Simulation summary

Calculations on the (110) face of TiTaC2 in P4/mmm, No. 123 (6.6 Å thick layer) with r²SCAN yield a density of states within about 0.2 eV of the Fermi level of 0.286 states/eV per atom.
With r²SCAN, we obtain for nickeline (nickel arsenide) a density of states within about 0.2 eV of the Fermi level of 0.476 states/eV per atom and a mean Fermi velocity of 6.529 10⁵ m/s.